Calculations on K2UTiS6 in Cm with r2SCAN with spin–orbit coupling yield a r2SCAN gap with the coupling of 0.27 eV.
Calculations on Y6NiI10 in P-1 with r2SCAN with spin–orbit coupling yield a r2SCAN gap with the coupling of 0.61 eV.
With r2SCAN with spin–orbit coupling, we obtain for Sc(HPO4)(H2PO4)·H2O in P2_1/c a r2SCAN gap with the coupling of 5.48 eV.
Calculations on C12H14N2O7S in P-1 with r2SCAN with spin–orbit coupling yield a r2SCAN gap with the coupling of 2.52 eV.
With r2SCAN with spin–orbit coupling, we obtain for CuInHfS4 in Imma a r2SCAN gap with the coupling of 0.54 eV.
Calculations on HgCdGeO4 in Cmcm with r2SCAN with spin–orbit coupling yield a r2SCAN gap with the coupling of 1.25 eV.
With r2SCAN with spin–orbit coupling, we obtain for Na2AgBi in Cmcm a r2SCAN gap with the coupling of 0.54 eV.
Calculations on KZnBP2O8 in C2/c with r2SCAN with spin–orbit coupling yield a r2SCAN gap with the coupling of 5.56 eV.
Calculations on Pb2UO5 in C2/c with r2SCAN with spin–orbit coupling yield a r2SCAN gap with the coupling of 1.62 eV.
With r2SCAN with spin–orbit coupling, we obtain for CaAg2GeSe4 in I222 a r2SCAN gap with the coupling of 0.20 eV.
With r2SCAN with spin–orbit coupling, we obtain for MgAs2O4 in P42/mbc a r2SCAN gap with the coupling of 3.35 eV.
Calculations on C12H18BrN4O3Re in P-1 with r2SCAN with spin–orbit coupling yield a r2SCAN gap with the coupling of 3.96 eV.
Calculations on Rb2Mg(H2P2O7)2·2H2O in P-1 with r2SCAN with spin–orbit coupling yield a r2SCAN gap with the coupling of 6.14 eV.
With r2SCAN with spin–orbit coupling, we obtain for KCaBO3 in C2/m a r2SCAN gap with the coupling of 3.69 eV.
With r2SCAN with spin–orbit coupling, we obtain for KNa2Ag2Br5 in C2/m a r2SCAN gap with the coupling of 2.84 eV.
With r2SCAN with spin–orbit coupling, we obtain for Na2ScBr5 in Cmcm a r2SCAN gap with the coupling of 3.13 eV.
With r2SCAN with spin–orbit coupling, we obtain for CaBiTaO5 in Pbca a r2SCAN gap with the coupling of 3.27 eV.
Calculations on SrPd(SeO3)2 in C2/c with r2SCAN with spin–orbit coupling yield a r2SCAN gap with the coupling of 1.88 eV.
Calculations on SrSbO2F in P21/m with r2SCAN with spin–orbit coupling yield a r2SCAN gap with the coupling of 3.31 eV.
Calculations on K3SnIrCl8 in Pmn21 with r2SCAN with spin–orbit coupling yield a r2SCAN gap with the coupling of 1.86 eV.
With r2SCAN with spin–orbit coupling, we obtain for CsCu3S2 in P-3m1 a r2SCAN gap with the coupling of 1.69 eV.
With r2SCAN with spin–orbit coupling, we obtain for CaBi(BF4)F6 in P2_1/c a r2SCAN gap with the coupling of 3.67 eV.
With r2SCAN with spin–orbit coupling, we obtain for C8H5FO4 in P2_1/m a r2SCAN gap with the coupling of 3.29 eV.
With r2SCAN with spin–orbit coupling, we obtain for Ca3Zr2O7 in Cmcm a r2SCAN gap with the coupling of 4.06 eV.
With r2SCAN with spin–orbit coupling, we obtain for LiGaHfCl6 in P-31c a r2SCAN gap with the coupling of 2.82 eV.
With r2SCAN with spin–orbit coupling, we obtain for InTa3O9 in Pnma a r2SCAN gap with the coupling of 2.81 eV.
With r2SCAN with spin–orbit coupling, we obtain for WMo2Se2S4 in P3m1 a r2SCAN gap with the coupling of 0.79 eV.
Calculations on Sr2CdUO6 in P2_1/c with r2SCAN with spin–orbit coupling yield a r2SCAN gap with the coupling of 1.87 eV.
Calculations on C10H9CdNO8 in P-1 with r2SCAN with spin–orbit coupling yield a r2SCAN gap with the coupling of 3.14 eV.
Calculations on Cs3AgS2 in R-3c with r2SCAN with spin–orbit coupling yield a r2SCAN gap with the coupling of 2.53 eV.
With r2SCAN with spin–orbit coupling, we obtain for LiICl4 in P2_1/c a r2SCAN gap with the coupling of 2.36 eV.
Calculations on Cs6CdS4 in P6_3mc with r2SCAN with spin–orbit coupling yield a r2SCAN gap with the coupling of 2.28 eV.